## TbTe (space group Fm-3m)
r²SCAN+rVV10, from the optical spectrum results
plasma energy of the free electrons: 6.04 eV

## MnMgF4 (space group P2_1/c, #14)
r²SCAN+U results
largest atomic moment: 4.24 μB
magnetisation: 0.00 T
lead of parallel spins over the best other order: -9 meV per magnetic atom